1. chlorine-on-oxygen substitutional defect in amorphous indium-gallium-zinc oxide (In:Ga:Zn molar ratio of 5:1:3), at an O site originally bonded to In at 2.07 Å, Zn at 2.15 Å, In at 2.23 Å, In at 2.34 Å, Fermi level at the conduction band minimum, against ½Cl2 and ½O2: DD-PBE0 (remark: a learned potential made the glass; not checked against measurements; one site in one model; may include the glass's own relaxation) formation energy at charge +1 0.63 eV
2. Mo(CH3C(CH2)(CH3)N)((CH3)3CN)Cl2 adsorbed on Mo(110): optB88-vdW//rev-vdW-DF2 (remark: the same calculation in rev-vdW-DF2 missed its lab check) formation energy with Mo(s), CH4(g), NH3(g), HCl(g) and H2(g) as reference species -0.45 eV
3. SiH2F adsorbed on the Si-terminated (10-11) surface of hexagonal MoSi2: rev-vdW-DF2 (remark: this method missed its lab check; the surface itself rearranges; a pose with a barely broken bond is lower; some starts fell apart, so it may be short-lived) E_form (ref. HF(g), SiH4(g), H2(g)) -1.85 eV
4. Ru(Me-amd) adsorbed on Ru(10-15), Me-amd: N,N'-dimethylacetamidinate: r²SCAN+rVV10//rev-vdW-DF2 (remark: the same calculation in rev-vdW-DF2 missed its lab check) formation energy (reference phases: Ru(s), CH4(g), NH3(g), H2(g)) 2.82 eV